Calculated properties

ordered Hf0.5Zr0.5O2 in #7, carbon–aluminum defect pair (C_O–Al_Zr), polar orthorhombic phase, Hf and Zr in alternate (001) planes, charge 0, spin 1/2, on the O site with 1 Hf and 2 Zr at a mean 2.11 Å, about C1 symmetry, nucleus: Hf with 7 O at 2.03 to 2.84 Å and 1 C at 2.31 Å, 2.31 Å from the atom with the most spin / r²SCAN on HSE06 geometries (remark: the isotropic part lacks core polarization) / isotropic component of the ¹⁷⁷Hf hyperfine tensor: -31.8 MHz / dipolar ¹⁷⁷Hf hyperfine coupling constant T (A∥ = a_iso + 2T): 0.43 MHz